DFT results

We ran DD-PBE0 on HSE06 geometries on the (v(O)–v(O)) defect complex in A-type La₂O₃ (charge -3, spin 3/2, on the O site with 4 La at a mean 2.39 Å and the O site with 4 La at a mean 2.39 Å, about C2h symmetry, nucleus: La with 7 O at 2.37 to 2.78 Å, 3.8 Å from the atom with the most spin, mean of 2 alike) (remark: hardly checked against measurements for such a metal; the ground state is unsure; the orbital term is left out, and may be large; the isotropic part lacks core polarization) and found that its isotropic ¹³⁹La hyperfine coupling a is -29.5 MHz and its axial ¹³⁹La hyperfine coupling b (A∥ = a + 2b) is -2.68 MHz. We ran DD-PBE0 on HSE06 geometries on the (La(Hf)–v(O)) defect complex in baddeleyite-type HfO₂ (charge 0, spin 1/2, on the O site with 3 Hf at a mean 2.08 Å, about C1 symmetry, nucleus: La with 7 O at 2.23 to 3.13 Å, part of the defect, 3.74 Å from the atom with the most spin) (remark: hardly checked against measurements for such a metal; the isotropic part lacks core polarization) and found that its isotropic ¹³⁹La hyperfine coupling a is 391 MHz and its axial ¹³⁹La hyperfine coupling b (A∥ = a + 2b) is 44.0 MHz. When La on Al's site in alpha-Al2O3 (space group R-3c) (charge +2, spin 1, about C1 symmetry, nucleus: La with 10 O at 2.13 to 3.02 Å, part of the defect, 4.14 Å from the atom with the most spin) is calculated with PBEsol on HSE06 geometries (remark: the isotropic part lacks core polarization), the isotropic ¹³⁹La hyperfine coupling a is 9.92 MHz and the axial ¹³⁹La hyperfine coupling b (A∥ = a + 2b) is 21.0 MHz. When La(Zr) in ordered Hf₀.₅Zr₀.₅O₂ (space group Pc, #7) (polar orthorhombic phase, Hf and Zr in alternate (001) planes, charge +2, spin 3/2, about C1 symmetry, nucleus: La with 8 O at 2.29 to 2.91 Å, part of the defect, 4.7 Å from the atom with the most spin) is calculated with HSE06 (remark: a lower, rearranged state exists; the ground state is unsure; the defect's images may have set the spin's place; the isotropic part lacks core polarization), the isotropic ¹³⁹La hyperfine coupling a is 46.0 MHz and the axial ¹³⁹La hyperfine coupling b (A∥ = a + 2b) is 14.0 MHz.